Computed values

At the rVV10 level, a 2D sheet of CaTlTeI (space group R3m) (2 ML) (remark: doubtful) shows an electron affinity (EA) of 5.5 eV.

At the r2SCAN level, the (001) surface of PdPtAs4 (space group P21/c) (9.0 Å film) shows a work function of 5.1 eV.